When BiInO$_3$ (bismuth indate) (space group Pmc2$_1$, no. 26) (same cell size and shape as BiGaO$_3$) is calculated with r²SCAN, the calculated E$_g$ is 2.71 eV.
When ordered Mg$_{0.25}$Cd$_{0.25}$Zn$_{0.5}$S (space group P$\bar{4}$2m, no. 111) (same cell size and shape as MgCdZn$_2$Se$_4$) is calculated with HSE06, the calculated E$_g$ is 2.61 eV.